Simulation summary

InGaZnO4 (amorphous), O atom (bonded to 1 In, 1 Ga and 1 Zn; 2.74 Å from the defect) at an O vacancy holding one H (charge -1; as H on metal; the missing O was bonded to 1 In, 1 Ga and 1 Zn; nearest metals In at 1.9 Å, Ga at 2.1 Å, Zn at 2.1 Å, Ga at 2.8 Å and Ga at 3.2 Å) by r2SCAN (remark: such values missed their lab check; a learned potential made the glass; it may ionize in a larger cell; metals trap two of the electrons, and in HSE06 such forms are almost never as stable as charge +1) -> ¹⁷O quadrupolar coupling constant C_Q 4.43 MHz, asymmetry parameter η of the electric field gradient tensor 0.71